Computed values

Formula & Symmetry & Method & Remark & Result \\
\hline
SnO2-ended cubic perovskite-type BaSnO3(001)/Pt(001) interface & - & r²SCAN+rVV10 with HSE06 band edges & - & electron barrier 0.786 eV \\
cubic Ti3AlN(110)/rhombohedral BaSnF6(01-12) interface & - & r²SCAN+rVV10 with HSE06 band edges & this method failed a lab check: a barrier's change between two metals on one substrate & electron barrier 0.646 eV; hole barrier 7.10 eV \\
hexagonal Sc3InO & P6_3/mmc, hexagonal & r2SCAN & - & energy given off on taking up solid Mg 0.00 eV per Mg atom; mass that the first step takes up as Mg 0.0 % \\
cubic ZnS(110) deposited on tetragonal CdZnTe2(100) [zincblende (110)] & - & r²SCAN+rVV10 & - & work of separation 0.206 J/m²; shortest distance across 2.72 Å; interface dipole 0.206 eV \\
cubic SrCl2(111) deposited on trigonal HfS2(0001) & - & r²SCAN+rVV10 & - & work of separation 0.173 J/m²; shortest distance across 3.28 Å; interface dipole -0.0765 eV \\
1L-PtTeSe/1L-HfSe2 & - & r²SCAN+rVV10 & - & binding energy 14.3 meV/Å²; spacing 3.40 Å; interface dipole 0.0254 eV \\
Al0.1875Ga0.8125P0.875Sb0.125/AlP heterojunction, (001) orientation, at the in-plane lattice constant of GaAs & - & HSE06 + SOC & - & electron barrier from the first layer into the second -0.412 eV; hole barrier from the first layer into the second 0.723 eV; calculated first layer's gap 1.58 eV; calculated second layer's gap 1.89 eV \\
orthorhombic ZrCoSi & Pnma, orthorhombic & r2SCAN & - & shear modulus 96 GPa; Young's modulus 241 GPa \\
NbS2/monolayer SnS contact & - & r²SCAN+rVV10 with HSE06 band edges & this method failed a lab check: a barrier's change between two contacts, against spectra & electron barrier 1.89 eV; hole barrier 0.244 eV \\
trigonal CaO2H2(0001)/rhombohedral CaCO3(21-34) heterointerface & - & r²SCAN+rVV10 with HSE06 band edges & - & valence offset (film less substrate) 0.143 eV; conduction offset (film less substrate) -0.847 eV \\
ZnxCd1−xSe (x = 0.3125)/Zn0.25Cd0.125Mg0.625Se heterojunction, (001) orientation, at the in-plane lattice constant of InP & - & HSE06 + SOC & - & electron barrier from the first layer into the second 0.729 eV; hole barrier from the first layer into the second 0.532 eV; calculated first layer's gap 1.56 eV; calculated second layer's gap 2.82 eV \\
cubic SrF2(111)/rhombohedral KLaO2(0001) heterointerface & - & r²SCAN+rVV10 with HSE06 band edges & - & valence offset (film less substrate) -6.17 eV; conduction offset (film less substrate) -2.23 eV \\